DFT results

SrPbBr3Cl [Pmm2]
functional: LDA (VWN)
remark: doubtful: it includes the strain energy of another functional's geometry
energy of mixing from SrPbCl4 and SrPbBr4 in the P4/mmm structure: 9.553 meV/atom